Calculated properties

| Compound | System | Method | Remark | Result |
|---|---|---|---|---|
| breakdown of Ti(NH)F3 already adsorbed on N/Ti-terminated TiN(100) into TiF3* and NH* | - | optB88-vdW//rev-vdW-DF2 | the same calculation in rev-vdW-DF2 missed its lab check | reaction barrier measured from the adsorbed reactant 2.62 eV |
| dissociation of adsorbed N2H4 into adsorbed NH2NH and H on Ru(0001) at an EtCp precoverage of 1.3 nm⁻² | simulation cell of 1.59 nm² in the surface plane | rev-vdW-DF2 | this method missed its lab check on clean surfaces' barriers | reaction barrier measured from the adsorbed reactant 0.89 eV; reverse reaction barrier with respect to separately adsorbed products 1.62 eV |
| the reaction SiHCl3* → SiHCl2* + Cl* on Si-terminated HfSi(210) (axes b < c < a) | - | RPBE//rev-vdW-DF2 | the barrier may be too low, as DFT didn't follow the whole path; it probably has a faster way to split | reaction barrier measured from the adsorbed reactant 0.07 eV; saddle-point energy with respect to the gaseous reactant -0.45 eV |
| the reaction CH3C(O)CHCHCHCH* → CH3C(O)CHCCHCH* + H* on Ir(111) | - | rev-vdW-DF2 | this method missed its lab check | reaction barrier measured from the adsorbed reactant 0.46 eV |
| cleavage of hydrogen from surface-bound SiHOCH(CH3)2, with SiOCH(CH3)2 and H both staying adsorbed, on C54-TiSi2(111) terminated by silicon | - | rev-vdW-DF2 | this method missed its lab check | reaction barrier measured from the adsorbed reactant 0.56 eV |
| SiClI* dissociation to SiI* + Cl* over the Ru/Si-terminated CsCl-type RuSi(110) slab | - | optB88-vdW//rev-vdW-DF2 | the same calculation in rev-vdW-DF2 missed its lab check | reaction barrier measured from the adsorbed reactant 0.56 eV |
| H-transfer step from adsorbed BHI to the Mo(321) surface, BHI* → BI* + H* | - | rev-vdW-DF2 | this method missed its lab check; a lower path, on which other bonds change too, may exist; further bonds break past the saddle | reaction barrier measured from the adsorbed reactant 0.75 eV |
| CNC(CH3)NC(ads) → CNC(CH2)NC(ads) + H(ads) on Rh(111) at an O precoverage of 9.9 nm⁻² | simulation cell of 1.01 nm² in the surface plane | rev-vdW-DF2 | this method missed its lab check on clean surfaces' barriers; the layer rearranges into a higher form than its reference, and a lower one may exist; the search may have missed a lower arrangement of the layer | reaction barrier measured from the adsorbed reactant 2.28 eV; reverse reaction barrier with respect to separately adsorbed products 1.09 eV; change in transition-state energy from the clean surface, with both energies relative to the gas 2.51 eV |
| the reaction ring-C6* → chain-C6* on Ni/Si-terminated NiSi(111) | chain-C6: a chain of bare carbon atoms, ring-C6: a ring of bare carbon atoms | rev-vdW-DF2 | this method missed its lab check; the surface itself rearranges | reaction barrier measured from the adsorbed reactant 2.18 eV |
| cyclo[CH(SiI2)CHCHCHCH]* -> (Cp)* + SiI2* on Si-terminated NbSi2(10-12) | - | optB88-vdW//rev-vdW-DF2 | the same calculation in rev-vdW-DF2 missed its lab check; a bond is so stretched that an adsorbate may be little more than its pieces; further bonds break past the saddle | reaction barrier measured from the adsorbed reactant 1.00 eV |
| reaction Al(C2H5)(Cp)* → Al(C2H5)* + (Cp)* on Al/Ir-terminated IrAl(110) | - | rev-vdW-DF2 | this method missed its lab check; the barrier may be too low, as DFT didn't follow the whole path | reaction barrier measured from the adsorbed reactant 1.24 eV |
| reaction Mo((CH3)3CN)2(N(CH3)2)(NH2)* → Mo((CH3)3CN)2(NH2)* + N(CH3)2* on Mo/N-terminated β-Mo2N(001) | - | RPBE//rev-vdW-DF2 | the program warned about an electronic state | reaction barrier measured from the adsorbed reactant 1.07 eV |
| F-transfer step from adsorbed W(C2H5)F to the W(110) surface, W(C2H5)F* → W(C2H5)* + F* | - | optB88-vdW//rev-vdW-DF2 | the same calculation in rev-vdW-DF2 missed its lab check | reaction barrier measured from the adsorbed reactant 1.08 eV |
| the reaction Ni(CH2CHCH2)(Cp)* → Ni(Cp)* + CH2CHCH2* on Si-terminated NiSi2(111) | - | RPBE//rev-vdW-DF2 | DFT didn't follow the whole path | reaction barrier measured from the adsorbed reactant 0.27 eV; saddle-point energy with respect to the gaseous reactant -0.18 eV |
| the reaction CH2CNHC* → CH2CNC* + H* on Co/Si-terminated CoSi(100) | - | RPBE//rev-vdW-DF2 | - | reaction barrier measured from the adsorbed reactant 1.40 eV |
| the reaction cyclo[CH2CH2CHCHCH]* → CpH* + H* on Al/Rh-terminated RhAl(110) | - | RPBE//rev-vdW-DF2 | - | reaction barrier measured from the adsorbed reactant 0.71 eV |
| CH3CH2CH2CH2* → CH3CH2CH2CH* + H* on Al/Sc-terminated Al3Sc(111) | - | optB88-vdW//rev-vdW-DF2 | the same calculation in rev-vdW-DF2 missed its lab check | reaction barrier measured from the adsorbed reactant 0.94 eV |
| PH2* → PH* + H* on the Si-terminated tetragonal MoSi2(112) surface | - | optB88-vdW//rev-vdW-DF2 | the same calculation in rev-vdW-DF2 missed its lab check | reaction barrier measured from the adsorbed reactant 0.66 eV |
| reaction Ir(Me-amd)* → Ir* + Me-amd* on Si-terminated IrSi(011) (axes b < a < c) | Me-amd: N,N'-dimethylacetamidinate | RPBE//rev-vdW-DF2 | - | reaction barrier measured from the adsorbed reactant 0.98 eV |
| C2H2* ⟶ CHC* + H* at the Si-terminated (011) facet of PtSi (lattice constants b < a < c) | - | optB88-vdW//rev-vdW-DF2 | the same calculation in rev-vdW-DF2 missed its lab check | reaction barrier measured from the adsorbed reactant 2.21 eV; saddle-point energy with respect to the gaseous reactant -0.04 eV |
| reaction HMe-amd* → Me-amd* + H* on Ni(111) | HMe-amd: N,N'-dimethylacetamidine, Me-amd: N,N'-dimethylacetamidinate | RPBE//rev-vdW-DF2 | the reactant is unbound in this method, so this means little | reaction barrier measured from the adsorbed reactant 0.27 eV |
| scission of AlH2(CH3)* into AlH(CH3)* and H* on γ-TiAl(110) terminated by Al | - | optB88-vdW//rev-vdW-DF2 | the same calculation in rev-vdW-DF2 missed its lab check | reaction barrier measured from the adsorbed reactant 0.01 eV; saddle-point energy with respect to the gaseous reactant -1.93 eV |
| the reaction cyclo[CH2CH2CH2CH2CH]* → cyclo[CH2CH2CH2CHCH]* + H* on Al-terminated θ-CuAl2(001) | - | rev-vdW-DF2 | this method missed its lab check | reaction barrier measured from the adsorbed reactant 1.00 eV |
| CHCO* → CH* + CO* on Pt(111) | - | rev-vdW-DF2 | this method missed its lab check | reaction barrier measured from the adsorbed reactant 0.75 eV |